| Compound | Case | Method | Remark | O 1s BE shift (initial state only) vs. mean O BE of the defect-free film [eV] | Initial-state contribution to the O 1s binding energy shift, referenced to the same atom with no defect present [eV] |
|---|---|---|---|---|---|
| amorphous gallium-zinc oxide (1:1 Ga:Zn) | O atom (bonded to 2 Ga and 1 Zn; 3.19 Å from the defect) at interstitial H (charge +1; as a hydroxyl; nearest metals Ga at 2.4 Å, Ga at 2.5 Å, Ga at 2.6 Å, Zn at 2.9 Å and Zn at 3.1 Å) | DFT (r2SCAN) | not checked against measurements; a learned potential made the glass; includes a lasting rearrangement of the glass; without the cell's charged background, about 0.2 eV higher per unit of positive charge; with the core hole its sign may differ | 0.12 | -0.05 |
| am-InGaZnO4 | O atom (bonded to 2 In and 1 Ga; 2.58 Å from the defect) at interstitial H (charge +1; as a hydroxyl; nearest metals In at 2.5 Å, Zn at 2.5 Å, Zn at 2.5 Å, Ga at 2.8 Å and Zn at 3.1 Å) | DFT (r2SCAN) | not checked against measurements; a learned potential made the glass; without the cell's charged background, about 0.2 eV higher per unit of positive charge; with the core hole its sign may differ | -0.19 | 0.14 |
| amorphous indium-gallium oxide (1:5 In:Ga) | O atom (bonded to 3 Ga; 3.98 Å from the defect) at interstitial H (charge -1; as a hydroxyl; nearest metals Ga at 2.4 Å, Ga at 2.5 Å, In at 2.6 Å, Ga at 3.0 Å and Ga at 3.1 Å) | DFT (r2SCAN) | not checked against measurements; a learned potential made the glass; metals trap two of the electrons, and in HSE06 such forms are almost never as stable as charge +1; without the cell's charged background, about 0.2 eV higher per unit of positive charge; with the core hole its sign may differ | 0.32 | -0.04 |
| am-Ga2O3 | O atom (bonded to 3 Ga; 2.80 Å from the defect) at interstitial H (charge -1; as H on metal; nearest metals Ga at 1.6 Å, Ga at 1.8 Å, Ga at 2.8 Å, Ga at 2.8 Å and Ga at 3.0 Å) | DFT (r2SCAN) | not checked against measurements; a learned potential made the glass; usually not the lowest form at this charge; includes a lasting rearrangement of the glass; without the cell's charged background, about 0.2 eV higher per unit of positive charge; with the core hole its sign may differ | 0.57 | 0.08 |
| amorphous indium-gallium oxide (1:2 In:Ga) | O atom (bonded to 1 In and 2 Ga; 2.92 Å from the defect) at an O vacancy (charge +2; the missing O was bonded to 2 In and 1 Ga; nearest metals Ga at 2.2 Å, In at 2.5 Å, Ga at 2.5 Å, In at 2.9 Å and In at 3.5 Å) | DFT (r2SCAN) | not checked against measurements; a learned potential made the glass; without the cell's charged background, about 0.2 eV higher per unit of positive charge; with the core hole its sign may differ | -0.31 | 0.26 |
| amorphous In-Ga-Zn-O (In:Ga:Zn = 3:2:1) | O atom (bonded to 4 In; 3.11 Å from the defect) at interstitial H (charge -1; as H on metal; nearest metals Zn at 1.8 Å, In at 1.9 Å, Ga at 2.6 Å, Ga at 3.0 Å and In at 3.0 Å) | DFT (r2SCAN) | not checked against measurements; a learned potential made the glass; usually not the lowest form at this charge; without the cell's charged background, about 0.2 eV higher per unit of positive charge; with the core hole its sign may differ | -0.07 | -0.07 |
| amorphous In-Ga-Zn-O (In:Ga:Zn = 2:3:1) | O atom (bonded to 3 Ga; 3.52 Å from the defect) at an O vacancy (charge +2; the missing O was bonded to 2 In and 2 Ga; nearest metals Ga at 2.2 Å, In at 2.4 Å, In at 2.5 Å, Ga at 3.0 Å and Ga at 3.3 Å) | DFT (r2SCAN) | not checked against measurements; a learned potential made the glass; without the cell's charged background, about 0.2 eV higher per unit of positive charge; with the core hole its sign may differ | 0.00 | -0.12 |
| amorphous indium-zinc oxide (1:2 In:Zn) | O atom (bonded to 2 In and 2 Zn; 2.92 Å from the defect) at an O vacancy holding one H (charge +1; as H on metal; the missing O was bonded to 2 In and 2 Zn; nearest metals Zn at 2.0 Å, In at 2.1 Å, Zn at 2.1 Å, In at 2.5 Å and Zn at 2.9 Å) | DFT (r2SCAN) | not checked against measurements; a learned potential made the glass; without the cell's charged background, about 0.2 eV higher per unit of positive charge; with the core hole its sign may differ | -0.12 | 0.02 |
| amorphous In-Ga-Zn-O (In:Ga:Zn = 1:4:1) | O atom (bonded to 2 Ga and 1 Zn; to 2 Ga and 2 Zn without the defect; 3.10 Å from the defect) at an O vacancy (charge 0; the missing O was bonded to 1 In, 1 Ga and 1 Zn; nearest metals In at 2.3 Å, Zn at 2.3 Å, Ga at 2.6 Å, Ga at 2.6 Å and Zn at 3.2 Å) | DFT (r2SCAN) | not checked against measurements; a learned potential made the glass; it may ionize in a larger cell; includes a lasting rearrangement of the glass; with the core hole its sign may differ | 0.08 | -0.26 |
| amorphous In-Ga-Zn-O (In:Ga:Zn = 1:1:2) | O atom (bonded to 1 In, 1 Ga and 1 Zn; 2.93 Å from the defect) at interstitial H (charge -1; as H on metal; nearest metals Ga at 1.7 Å, Zn at 2.2 Å, In at 2.2 Å, Zn at 2.8 Å and In at 3.1 Å) | DFT (r2SCAN) | not checked against measurements; a learned potential made the glass; usually not the lowest form at this charge; without the cell's charged background, about 0.2 eV higher per unit of positive charge; with the core hole its sign may differ | -0.18 | 0.11 |
| amorphous In-Ga oxide (In:Ga = 3:1) | O atom (bonded to 2 In and 1 Ga; 3.92 Å from the defect) at interstitial H (charge +1; as a hydroxyl; nearest metals In at 2.5 Å, In at 2.7 Å, In at 2.9 Å, In at 3.2 Å and In at 3.3 Å) | DFT (r2SCAN) | not checked against measurements; a learned potential made the glass; without the cell's charged background, about 0.2 eV higher per unit of positive charge; with the core hole its sign may differ | 0.01 | 0.02 |
| amorphous In-Ga-Zn-O (In:Ga:Zn = 3:1:2) | O atom (bonded to 3 In and 1 Ga; 3.85 Å from the defect) at an O vacancy holding one H (charge -1; as H on metal; the missing O was bonded to 1 In and 2 Zn; nearest metals Zn at 1.8 Å, Zn at 2.0 Å, In at 2.1 Å, In at 3.3 Å and Ga at 3.4 Å) | DFT (r2SCAN) | not checked against measurements; a learned potential made the glass; it may ionize in a larger cell; metals trap two of the electrons, and in HSE06 such forms are almost never as stable as charge +1; without the cell's charged background, about 0.2 eV higher per unit of positive charge; with the core hole its sign may differ | 0.05 | 0.09 |
| amorphous In-Zn oxide (In:Zn = 2:1) | O atom (bonded to 4 In; 3.00 Å from the defect) at interstitial H (charge -1; as H on metal; nearest metals Zn at 2.0 Å, In at 2.0 Å, Zn at 2.0 Å, Zn at 2.3 Å and Zn at 3.1 Å) | DFT (r2SCAN) | not checked against measurements; a learned potential made the glass; it may ionize in a larger cell; usually not the lowest form at this charge; without the cell's charged background, about 0.2 eV higher per unit of positive charge; with the core hole its sign may differ | -0.60 | -0.12 |
| amorphous Ga-Zn oxide (Ga:Zn = 5:1) | O atom (bonded to 3 Ga and 1 Zn; 3.74 Å from the defect) at interstitial H (charge -1; as H on metal; nearest metals Zn at 1.7 Å, Ga at 1.7 Å, Zn at 2.5 Å, Ga at 2.9 Å and Ga at 3.1 Å) | DFT (r2SCAN) | not checked against measurements; a learned potential made the glass; usually not the lowest form at this charge; without the cell's charged background, about 0.2 eV higher per unit of positive charge; with the core hole its sign may differ | 0.13 | -0.29 |
| amorphous In-Ga-Zn-O (In:Ga:Zn = 1:3:6) | O atom (bonded to 2 Ga and 1 Zn; 3.32 Å from the defect) at two interstitial H from a split H2 (charge 0; as one H on metal and a hydroxyl; the metals nearest to either H are Zn at 1.7 Å, Zn at 1.8 Å, Ga at 2.3 Å, Zn at 2.5 Å and In at 2.7 Å) | DFT (r2SCAN) | not checked against measurements; a learned potential made the glass; with the core hole its sign may differ | 0.49 | -0.04 |
| amorphous indium-gallium oxide (2:1 In:Ga) | O atom (bonded to 1 In and 2 Ga; 3.67 Å from the defect) at an O vacancy (charge 0; the missing O was bonded to 1 In and 2 Ga; nearest metals In at 1.5 Å, Ga at 1.9 Å, In at 3.2 Å, Ga at 3.2 Å and Ga at 3.4 Å) | DFT (r2SCAN) | not checked against measurements; a learned potential made the glass; includes a lasting rearrangement of the glass; with the core hole its sign may differ | -0.10 | -0.36 |
| amorphous In-Ga-Zn oxide (In:Ga:Zn = 2:1:2) | O atom (neighbours Ga at 1.91 Å (which has 4 O), In at 2.20 Å (5 O), In at 2.30 Å (6 O), In at 2.50 Å (6 O); 2.46 Å from the defect) at an O vacancy holding one H (charge +1; as H on metal; the missing O was bonded to 2 In and 1 Ga; nearest metals In at 2.0 Å, Ga at 2.0 Å, In at 2.1 Å, Ga at 3.2 Å and Zn at 3.6 Å) | DFT (r2SCAN) | not checked against measurements; a learned potential made the glass; includes a lasting rearrangement of the glass; without the cell's charged background, about 0.2 eV higher per unit of positive charge; with the core hole its sign may differ | 0.17 | 0.49 |
| amorphous gallium-zinc oxide (2:1 Ga:Zn) | O atom (bonded to 2 Ga and 1 Zn; 3.85 Å from the defect) at interstitial H (charge +1; as a hydroxyl; nearest metals Ga at 2.3 Å, Zn at 2.4 Å, Ga at 2.5 Å, Ga at 2.5 Å and Zn at 2.6 Å) | DFT (r2SCAN) | not checked against measurements; a learned potential made the glass; without the cell's charged background, about 0.2 eV higher per unit of positive charge; with the core hole its sign may differ | 0.01 | 0.17 |
| amorphous In-Zn oxide (In:Zn = 1:3) | O atom (bonded to 1 In and 3 Zn; 2.90 Å from the defect) at interstitial H (charge +1; as a hydroxyl; nearest metals Zn at 2.4 Å, Zn at 2.5 Å, Zn at 2.7 Å, In at 2.8 Å and Zn at 3.0 Å) | DFT (r2SCAN) | not checked against measurements; a learned potential made the glass; without the cell's charged background, about 0.2 eV higher per unit of positive charge; with the core hole its sign may differ | -0.21 | 0.18 |
| amorphous gallium-zinc oxide (1:2 Ga:Zn) | O atom (bonded to 4 Zn; 2.67 Å from the defect) at an O vacancy (charge +2; the missing O was bonded to 1 Ga and 3 Zn; nearest metals Zn at 2.1 Å, Zn at 2.3 Å, Zn at 2.5 Å, Ga at 3.1 Å and Zn at 3.3 Å) | DFT (r2SCAN) | not checked against measurements; a learned potential made the glass; includes a lasting rearrangement of the glass; without the cell's charged background, about 0.2 eV higher per unit of positive charge; with the core hole its sign may differ | -0.01 | 0.33 |
| amorphous In-Ga-Zn-O (In:Ga:Zn = 4:1:1) | O atom (neighbours In at 2.09 Å (which has 5 O), In at 2.10 Å (5 O), In at 2.13 Å (5 O), In at 2.26 Å (5 O); 2.72 Å from the defect) at an O vacancy (charge 0; the missing O was bonded to 3 In and 2 Zn; nearest metals In at 1.5 Å, In at 2.3 Å, In at 2.4 Å, Zn at 2.4 Å and Zn at 2.5 Å) | DFT (r2SCAN) | not checked against measurements; a learned potential made the glass; with the core hole its sign may differ | 0.69 | 0.34 |
| amorphous indium-zinc oxide (1:5 In:Zn) | O atom (bonded to 4 Zn; 3.85 Å from the defect) at an O vacancy holding two H (charge +2; as one H on metal and a hydroxyl; the missing O was bonded to 2 In and 2 Zn; nearest metals Zn at 1.8 Å, In at 2.4 Å, In at 2.4 Å, Zn at 2.8 Å and Zn at 3.6 Å) | DFT (r2SCAN) | not checked against measurements; a learned potential made the glass; without the cell's charged background, about 0.2 eV higher per unit of positive charge; with the core hole its sign may differ | -0.33 | 0.09 |
| amorphous In-Ga-Zn-O (In:Ga:Zn = 1:1:4) | O atom (bonded to 2 Ga and 1 Zn; 2.80 Å from the defect) at an O vacancy holding one H (charge +1; as H on metal; the missing O was bonded to 1 In, 1 Ga and 2 Zn; nearest metals Ga at 1.8 Å, Zn at 2.0 Å, In at 2.5 Å, Zn at 2.6 Å and Ga at 3.2 Å) | DFT (r2SCAN) | not checked against measurements; a learned potential made the glass; without the cell's charged background, about 0.2 eV higher per unit of positive charge; with the core hole its sign may differ | -0.01 | 0.17 |